Within r2SCAN meta-GGA, arsenic vacancy near the interface of (110)-oriented In0.5Ga0.5As with Al2O3 (3.1 Å into the In0.5Ga0.5As from interface 1, the upper (110) face of In0.5Ga0.5As against Al2O3, at a site bonded to 2 Ga + 2 In) (remark: one site in one model; not converged with the cell's size; the same calculation in HSE06 missed its lab check) is found to have an effective correlation energy U_eff at charge state +2 of -0.16 eV.
Within HISS, interstitial O near the SiO2/Si(110) interface (1.2 Å into the Si from interface 2, bonded to 2 Si at charge 0, bonded to 2 Si at charge -2) (remark: one site in one model; its rebonding leaves an atom further out short of a bond; a charge may be bound only by the small cell; the same calculation in HSE06 missed its lab check) is found to have an effective correlation energy U_eff at charge state -1 of -3.01 eV.
Within HSE06 hybrid DFT, interstitial H near the interface of HfO2 on Ge(001) (3.8 Å into the amorphous HfO2 from interface 1, the upper (001) face of Ge against HfO2, bonded to 1 O at charge +1, bonded to 3 Hf at charge -1) (remark: one site in one model; includes a wider rearrangement of the stack; its rebonding leaves an atom further out short of a bond; its depth differs with its charge; this method missed its lab check) is found to have an effective correlation energy U_eff at charge state 0 of -2.14 eV.
a Ga vacancy near the interface of pseudomorphic Al0.25Ga0.75N on GaN(0001) (4.2 Å into the GaN from interface 2, the N face, (000-1), of GaN against Al0.25Ga0.75N, at a site bonded to 4 N) was studied in HISS (remark: one site in one model; the same calculation in HSE06 missed its lab check), where its effective correlation energy U_eff at charge state -1 equals 0.50 eV and its effective correlation energy U_eff at charge state -2 equals 0.43 eV.